Task: estimate the r2SCAN result for Cd6 Se5 Te1 (P31m, No. 157).
Answer: electron effective mass m* 0.10 m_0